{"formula": "interstitial O near the interface of amorphous ZrO2 on amorphous Al2O3", "case": "3.2 Å into the amorphous ZrO2 from interface 2, bonded to 2 O at charge +2, bonded to 3 Zr at charge -2", "xc": "HSE06", "remark": "one site in one model; a metastable level; the defect moves or rebonds away from this site; its depth differs with its charge; this method missed its lab check; includes rebonding", "vertical level above valence band of amorphous ZrO2 (charge -1 to -2) [eV]": 3.45, "relaxation energy after the vertical transition (charge -1 to -2) [eV]": 1.87, "vertical level above valence band of amorphous ZrO2 (charge -2 to -1) [eV]": 0.08, "relaxation energy after the vertical transition (charge -2 to -1) [eV]": 1.50, "mass-weighted displacement ΔQ between the charge states (-1/-2) [amu^½ Å]": 6.1}